Calculated properties

We ran HSE06 on Fr2Se2O5 (Cm) and found that its computed bandgap energy is 4.91 eV.

We ran HSE06 on C4H3Cl2NS (P21/c) and found that its computed bandgap energy is 4.11 eV.